Simulation summary

We ran PET-OMat-S (machine-learned potential) on Cu2Au2Ag (C2/c) (+1.5% biaxial strain in the (001) plane) and found that its lowest q = 0 optical phonon frequency ν_opt (minus sign if imaginary) is 34.08 cm^-1.

We ran r²SCAN+D3(BJ) on ZnTl2Se4 (I-4) and found that its atomic volume is 27.7 Å³/atom.

When MgZn2Se3 (I-4m2) (-1% biaxial strain in the (001) plane) is calculated with r²SCAN, the E_strained − E_unstrained is 1.119 meV per atom and the mean in-plane stress (negative in compression) is -0.719 GPa.

We ran WC on CdIn2SiO6 (R3) and found that its enthalpy of formation is -1.83 eV per atom.

When Hf3Ta2NbC6 (P-3m1) (on the lattice of Ti3Ta2NbC6) is calculated with PBEsol, the phonon contribution to the basal-plane electrical resistivity at room temperature is 11.63 uOhm cm, the c-axis electron-phonon resistivity at room temperature is 10.48 uOhm cm, the λ is 0.427 and the electron MFP at room temperature is 9.545 nm.

When Ta2Nb2CN (P3m1) (+2% biaxial strain in the (0001) plane, other dimensions held) is calculated with r²SCAN, the calculated Eg is 0.00 eV.

When Ta2W3C2N3 (P3m1) is calculated with PBEsol (remark: without LO-TO splitting), the maximum zone-center phonon frequency (no LO-TO splitting) is 718 cm^-1.

When Hg3As2I2 (C2/m) is calculated with MACE-MPA-0+D3(BJ) (machine-learned potential), the lowest q = 0 optical phonon frequency ν_opt (minus sign if imaginary) is 28.96 cm^-1.

We ran PBEsol+SOC on WMo4 (R-3m) and found that its electronic density of states near the Fermi level (within about 0.2 eV) is 0.566 states/eV per atom.

We ran optB88-vdW on BaCaLa2Au (P4/mmm) and found that its enthalpy of formation is -0.17 eV per atom.

We ran r²SCAN on ZrTi3S8 (R-3m) and found that its bulk modulus is 51 GPa.

We ran TM on Hf4PbGe (I422) and found that its electronic density of states near the Fermi level (within about 0.2 eV) is 0.390 states/eV per atom.

When Ba3CoO6 (C2/m) is calculated with MACE-MPA-0 (machine-learned potential) (remark: without LO-TO splitting), the maximum zone-center phonon frequency (no LO-TO splitting) is 516 cm^-1.

We ran HSE06+D3 on Xe (P63/mmc) (at 3 GPa) (remark: without LO-TO splitting) and found that its maximum zone-center phonon frequency (no LO-TO splitting) is 80 cm^-1.

We ran HSE06 on antifluorite Na2S (Fm-3m) and found that its calculated Eg is 3.47 eV.

We ran HSE06 on InSc (P4/mmm) (remark: doubtful: it includes the strain energy of another functional's geometry) and found that its enthalpy of formation is -0.52 eV per atom.

We ran DD-r²SCANH on θ-Al2O3 (at 6 GPa) and found that its calculated minimum vertical band gap is 9.083 eV. When Al2O3 (α (sapphire), R-3c) at ambient pressure is measured, the band gap is 8.8 eV.

When ZrNi2Si2 (I4/mmm) (+2.4% biaxial strain in the (001) plane) is calculated with HSE06, the lowest q = 0 optical phonon frequency ν_opt (minus sign if imaginary) is 160.7 cm^-1.

When tetragonal perovskite BaPbO3 (-2% biaxial strain in the (100) plane) is calculated with HSE06, the calculated Eg is 0.42 eV.

When MoNiGe2 (P4mm) is calculated with r²SCAN, the electronic density of states near the Fermi level (within about 0.2 eV) is 0.665 states/eV per atom, the average vF is 3.557 10⁵ m/s, the ħω_p (directional average) is 4.388 eV, the ħω_p,ab is 5.155 eV, the c-axis unscreened plasma energy is 2.146 eV and the ρ × λ (directional average) is 10.80 10⁻¹⁶ Ω m².

When Mo6GeSi (Pm-3) is calculated with PET-MAD-S 1.6 (machine-learned potential), the polycrystalline longitudinal elastic wave velocity vl is 6.381 km s⁻¹, the vt (polycrystal) is 3.718 km s⁻¹ and the elastic-constant Debye temperature TD is 499.4 K.

When β-Cu2HgI4 is calculated with r²SCAN+D3(BJ), the enthalpy of formation is -0.45 eV per atom.

When SrMg2TeO6 (R-3) (at 2.5 GPa) is calculated with PBEsol, the εs is 11.6.

We ran PBEsol on Pt3Au2Cu (P-3m1) (-0.5% uniaxial strain along [1-100]) and found that its electronic density of states near the Fermi level (within about 0.2 eV) is 0.546 states/eV per atom, its E_strained − E_unstrained is 0.259 meV per atom and its tension-positive uniaxial stress is -1.203 GPa.

We ran HSE06 on PdAuO2 (R-3m) and found that its calculated Eg is 0.00 eV.

When K2AuBr3Cl (Amm2) is calculated with PBEsol, the enthalpy of formation is -1.21 eV per atom.

We ran r²SCAN on CaYAuTe3 (Cmcm) and found that its atomic volume is 29.5 Å³/atom.

When TiNbVW (F-43m) (+1.5% biaxial strain in the (001) plane) is calculated with HSE06, the calculated Eg is 0.00 eV.

We ran PET-MAD-S 1.6 (machine-learned potential) on Pd4AuIn (C2/m) (at 9 GPa) and found that its atomic volume is 15.2 Å³/atom.

When SrOs2O6 (P-31m) (+0.5% biaxial strain in the (0001) plane) is calculated with LDA, the E_strained − E_unstrained is 0.602 meV per atom and the mean in-plane stress (negative in compression) is 1.393 GPa.

When W4Ni3 (P6/mmm) (on the lattice of Ta4Ni3) is calculated with BLYP, the electronic density of states near the Fermi level (within about 0.2 eV) is 1.280 states/eV per atom.

When CaCu4P2 (R-3m) (+1% biaxial strain in the (0001) plane, other dimensions held) is calculated with PBEsol, the lowest q = 0 optical phonon frequency ν_opt (minus sign if imaginary) is 82.19 cm^-1.